Cu<sub>2</sub>ZnSiTe<sub>2</sub>S<sub>2</sub> (C2), neutral vacant Cu site (Va<sub>Cu</sub>), Cu-rich by r2SCAN -> E<sub>f</sub> -0.03 eV